At the r²SCAN+rVV10 level, coherently strained Zn on Ru(0001) shows a biaxial misfit strain (positive if stretched) (against its own hcp (0001)) of 3.9 % and a biaxial misfit strain (positive if stretched) (against fcc (111) at the same volume per atom) of -0.8 %.
According to r²SCAN+rVV10, coherently strained Pt on V(100) has a biaxial misfit strain (positive if stretched) (against its own fcc (100)) of 7.2 % and a biaxial misfit strain (positive if stretched) (against bcc (100) at the same volume per atom) of -4.5 %.